Simulation summary

* bare (100) face of TiC vs. amorphous SiO2 with 4.1 OH per nm², initial uptake of HfCl4 after the inhibitor (dimethylamino)trimethylsilane (100 Pa; a layer with a one-molecule gap in each cell wherever it stays), P_prec = 10 Pa: transition-state theory on r2SCAN+rVV10 (no better than guessing on published processes) (remark: this method missed its lab check on sticking probabilities; first steps on ideal surfaces, not a film's selectivity; one patch of a glass that a learned potential made; the slab has a lower form; this approach missed its lab check on selectivity; uptake on SiO2 may be too high; uptake on TiC(100) may be too high) log10 of the uptake rate on TiC(100) over that on SiO2 (150 °C) 1.5, log10 of the uptake rate on TiC(100) over that on SiO2 (250 °C) 2